Q: What does HSE06 on r2SCAN+rVV10 geometries give for perovskite SrTiO3 with 4 Ti replaced by Sn in a supercell of 8 formula units (one quasi-random cell, stress-free) (remark: not checked against measurements)?
A: The energy relative to 0.5 perovskite SrTiO3 + 0.5 perovskite SrSnO3 is 45.5 meV per formula unit.

Q: What does CCSD(T)//ωB97X-D3(BJ) give for the dipolar dissociation (DD) channel e⁻ + SeBr4 → Br⁻ + [SeBr3]⁺ + e⁻ (gas phase) (remark: not checked against measurements)?
A: The thermochemical threshold energy at 0 K is 5.78 eV.